compound & symmetry & system & functional & result \\
\hline
IrMo$_3$Ta$_4$ & Pmmm & dilute Cu dopant & r²SCAN & solution energy of Cu 0.75 eV; Cu solution enthalpy at saturation 0.75 eV; Cu impurity relaxation volume Ω$_{rel}$ -1.5 Å3; solution enthalpy difference (at saturation minus from the element) 0.00 eV \\
Hf$_5$N$_4$ & R$\bar{3}$m & dilute Cu dopant & r²SCAN & solution energy of Cu 1.65 eV; Cu solution enthalpy at saturation 1.86 eV; Cu impurity relaxation volume Ω$_{rel}$ -1.5 Å3; solution enthalpy difference (at saturation minus from the element) 0.21 eV \\
TaZr$_2$C$_2$ & C2/c & dilute Cu dopant & r²SCAN & solution energy of Cu 2.54 eV; Cu solution enthalpy at saturation 2.70 eV; Cu impurity relaxation volume Ω$_{rel}$ 9.3 Å3; solution enthalpy difference (at saturation minus from the element) 0.16 eV \\
GaNb$_2$C MAX phase & - & dilute Cu dopant & r²SCAN & solution energy of Cu 0.69 eV; Cu solution enthalpy at saturation 0.69 eV; Cu impurity relaxation volume Ω$_{rel}$ 1.2 Å3; solution enthalpy difference (at saturation minus from the element) 0.00 eV \\
AlCo$_4$ & I4/m & dilute Cu dopant & r²SCAN & solution energy of Cu 0.10 eV; Cu solution enthalpy at saturation 0.10 eV; Cu impurity relaxation volume Ω$_{rel}$ -2.5 Å3; solution enthalpy difference (at saturation minus from the element) 0.00 eV \\
MoB$_3$ & R$\bar{3}$m & dilute Cu dopant & r²SCAN & solution energy of Cu 2.90 eV; Cu solution enthalpy at saturation 2.90 eV; Cu impurity relaxation volume Ω$_{rel}$ 8.2 Å3; solution enthalpy difference (at saturation minus from the element) 0.00 eV \\
TbTa2Os2 & I4/mmm & dilute Cu solute & r²SCAN & solution energy of Cu 1.04 eV; Cu solution enthalpy at saturation 1.33 eV; Cu impurity relaxation volume Ω$_{rel}$ -2.4 Å3; solution enthalpy difference (at saturation minus from the element) 0.30 eV \\
Au$_4$Sc & I4/m & dilute Cu dopant & r²SCAN & solution energy of Cu 0.27 eV; Cu solution enthalpy at saturation 0.27 eV; Cu impurity relaxation volume Ω$_{rel}$ -4.7 Å3; solution enthalpy difference (at saturation minus from the element) 0.01 eV \\
NiCo$_7$Si$_{16}$ & Fm$\bar{3}$m & dilute Cu dopant & GGA-PBEsol & solution energy of Cu -0.34 eV; Cu solution enthalpy at saturation -0.18 eV; Cu impurity relaxation volume Ω$_{rel}$ 2.4 Å3 \\
hexagonal Nb$_5$Si$_3$ & - & dilute Cu dopant & r²SCAN & solution energy of Cu 0.65 eV; Cu solution enthalpy at saturation 0.72 eV; Cu impurity relaxation volume Ω$_{rel}$ -0.1 Å3; solution enthalpy difference (at saturation minus from the element) 0.07 eV \\
FeMo$_4$Ta$_5$ & P4/mmm & dilute Cu dopant & r²SCAN & solution energy of Cu 0.48 eV; Cu solution enthalpy at saturation 0.48 eV; Cu impurity relaxation volume Ω$_{rel}$ 1.0 Å3; solution enthalpy difference (at saturation minus from the element) 0.00 eV \\
linzhiite (FeSi$_2$) & - & dilute Cu dopant & r²SCAN & solution energy of Cu 0.39 eV; Cu solution enthalpy at saturation 0.46 eV; Cu impurity relaxation volume Ω$_{rel}$ 1.0 Å3 \\
WIr31 & Pm-3m & dilute Cu solute & r²SCAN & solution energy of Cu -0.29 eV; Cu solution enthalpy at saturation -0.29 eV; Cu impurity relaxation volume Ω$_{rel}$ -2.9 Å3; solution enthalpy difference (at saturation minus from the element) 0.00 eV \\
Ti$_8$C$_2$N$_3$ & C2/m & dilute Cu dopant & r²SCAN & solution energy of Cu 1.84 eV; Cu solution enthalpy at saturation 1.87 eV; Cu impurity relaxation volume Ω$_{rel}$ -0.9 Å3; solution enthalpy difference (at saturation minus from the element) 0.03 eV \\
GaNb$_4$C$_2$ & Cmcm & dilute Cu dopant & r²SCAN & solution energy of Cu 0.35 eV; Cu solution enthalpy at saturation 0.35 eV; Cu impurity relaxation volume Ω$_{rel}$ -1.7 Å3; solution enthalpy difference (at saturation minus from the element) 0.00 eV \\
SnZr$_6$Mg & P$\bar{6}$m2 & dilute Cu dopant & r²SCAN & solution energy of Cu 0.37 eV; Cu solution enthalpy at saturation 0.76 eV; Cu impurity relaxation volume Ω$_{rel}$ -9.5 Å3; solution enthalpy difference (at saturation minus from the element) 0.38 eV \\
Ag$_4$Sc & I4/m & dilute Cu dopant & r²SCAN & solution energy of Cu 0.27 eV; Cu solution enthalpy at saturation 0.37 eV; Cu impurity relaxation volume Ω$_{rel}$ -5.2 Å3; solution enthalpy difference (at saturation minus from the element) 0.10 eV \\
W$_5$Ta & Cmmm & dilute Cu dopant & r²SCAN & solution energy of Cu 1.83 eV; Cu solution enthalpy at saturation 1.83 eV; Cu impurity relaxation volume Ω$_{rel}$ -4.6 Å3; solution enthalpy difference (at saturation minus from the element) 0.00 eV \\
β-WB & Cmcm & dilute Cu solute & r²SCAN & solution energy of Cu 0.97 eV; Cu solution enthalpy at saturation 0.97 eV; Cu impurity relaxation volume Ω$_{rel}$ -2.0 Å3; solution enthalpy difference (at saturation minus from the element) 0.00 eV \\
V$_5$SiC$_2$ & I4/mcm & dilute Cu dopant & r²SCAN & solution energy of Cu 0.86 eV; Cu solution enthalpy at saturation 0.86 eV; Cu impurity relaxation volume Ω$_{rel}$ 0.3 Å3; solution enthalpy difference (at saturation minus from the element) 0.00 eV \\
HfMnAs & Pnma & dilute Cu solute & r²SCAN & solution energy of Cu 0.11 eV; Cu solution enthalpy at saturation 0.47 eV; Cu impurity relaxation volume Ω$_{rel}$ 2.4 Å3; solution enthalpy difference (at saturation minus from the element) 0.36 eV \\
β-Ta & P42/mnm & dilute Cu solute & r²SCAN & solution energy of Cu 0.29 eV; Cu solution enthalpy at saturation 0.29 eV; Cu impurity relaxation volume Ω$_{rel}$ -7.6 Å3; solution enthalpy difference (at saturation minus from the element) 0.00 eV \\
Zr4AlC3 & P63/mmc & dilute Cu solute & r²SCAN & solution energy of Cu 0.86 eV; Cu solution enthalpy at saturation 1.20 eV; Cu impurity relaxation volume Ω$_{rel}$ -1.2 Å3; solution enthalpy difference (at saturation minus from the element) 0.34 eV \\
Hf$_2$YN$_3$ & P$\bar{3}$m1 & dilute Cu dopant & r²SCAN & solution energy of Cu 1.84 eV; Cu solution enthalpy at saturation 1.84 eV; Cu impurity relaxation volume Ω$_{rel}$ -3.5 Å3; solution enthalpy difference (at saturation minus from the element) 0.00 eV \\
GaCo$_{10}$B$_3$ & Fm$\bar{3}$m & dilute Cu dopant & r²SCAN & solution energy of Cu 0.38 eV; Cu solution enthalpy at saturation 0.38 eV; Cu impurity relaxation volume Ω$_{rel}$ 1.1 Å3; solution enthalpy difference (at saturation minus from the element) 0.00 eV \\
Zr$_3$HfN$_2$ & P$\bar{3}$m1 & dilute Cu dopant & r²SCAN & solution energy of Cu 1.78 eV; Cu solution enthalpy at saturation 2.32 eV; Cu impurity relaxation volume Ω$_{rel}$ 10.9 Å3; solution enthalpy difference (at saturation minus from the element) 0.54 eV \\
NbTa$_2$B$_2$ & P4/mbm & dilute Cu dopant & r²SCAN & solution energy of Cu 1.10 eV; Cu solution enthalpy at saturation 1.13 eV; Cu impurity relaxation volume Ω$_{rel}$ 7.7 Å3; solution enthalpy difference (at saturation minus from the element) 0.03 eV \\
ReNb & Cmmm & dilute Cu dopant & r²SCAN & solution energy of Cu 1.01 eV; Cu solution enthalpy at saturation 1.01 eV; Cu impurity relaxation volume Ω$_{rel}$ -1.6 Å3; solution enthalpy difference (at saturation minus from the element) 0.00 eV \\
GaCo$_8$ & I4/mmm & dilute Cu dopant & r²SCAN & solution energy of Cu 0.27 eV; Cu solution enthalpy at saturation 0.27 eV; Cu impurity relaxation volume Ω$_{rel}$ -2.1 Å3; solution enthalpy difference (at saturation minus from the element) 0.00 eV \\
RhNb$_2$Hf$_2$ & I4/mmm & dilute Cu dopant & r²SCAN & solution energy of Cu -0.41 eV; Cu solution enthalpy at saturation 0.05 eV; Cu impurity relaxation volume Ω$_{rel}$ -0.1 Å3; solution enthalpy difference (at saturation minus from the element) 0.46 eV \\
Ti$_4$CN$_3$ & Pm$\bar{3}$m & dilute Cu dopant & r²SCAN & solution energy of Cu 2.48 eV; Cu solution enthalpy at saturation 2.48 eV; Cu impurity relaxation volume Ω$_{rel}$ 0.7 Å3; solution enthalpy difference (at saturation minus from the element) 0.00 eV \\